Computed values

rhombohedral Ti2Si3C5 (No. 160), lattice parameters set to Zr2Si3C5 values by PBE -> min. optical phonon freq. at Γ (imag. as negative) 85.79 cm^-1
Li2PdIn (F-43m) by PBE -> min. optical phonon freq. at Γ (imag. as negative) 132.9 cm^-1